transition-state theory on PBEsol with r²SCAN+rVV10's prefactor gives a single Cu adatom on Cu(100) with a 3:1 Cu:Ge mixed surface layer (remark: not checked against measurements; the added element's arrangement is assumed) a k_hop per path along the easiest direction (T = 25 °C) of 110 s⁻¹, a k_hop per path along the easiest direction (T = 100 °C) of 15000 s⁻¹, a k_hop per path along the easiest direction (T = 250 °C) of 3.9e+06 s⁻¹ and a k_hop per path along the easiest direction (T = 400 °C) of 8.5e+07 s⁻¹.
transition-state theory on PBEsol gives an isolated Mo adatom on Ru(0001) with 25% Ge in the top layer (remark: not checked against measurements; the added element's arrangement is assumed) a k_hop per path along the easiest direction (T = 25 °C) of 150 s⁻¹, a k_hop per path along the easiest direction (T = 100 °C) of 18000 s⁻¹, a k_hop per path along the easiest direction (T = 250 °C) of 4.1e+06 s⁻¹ and a k_hop per path along the easiest direction (T = 400 °C) of 8.3e+07 s⁻¹.
transition-state theory on r²SCAN+rVV10 gives a single Cu atom adsorbed on a pseudomorphic Pd bilayer on Mo(110) (remark: not checked against measurements; the adatom is partly embedded, or the surface buckles under it; probably depends on the cell's size; the added element's arrangement is assumed) a k_hop per path along the easiest direction (T = 25 °C) of 21000 s⁻¹, a k_hop per path along the easiest direction (T = 100 °C) of 950000 s⁻¹, a k_hop per path along the easiest direction (T = 250 °C) of 7.3e+07 s⁻¹ and a k_hop per path along the easiest direction (T = 400 °C) of 8.2e+08 s⁻¹.